* Cd5SSe4 (100) surface (Imm2, #44), 8.7 Å film: PBE ionisation energy 5.78 eV
* zabuyelite (lithium carbonate) (C2/c, #15), (001) facet, 5.8 Å film: PBE0@PBE ionisation energy 7.83 eV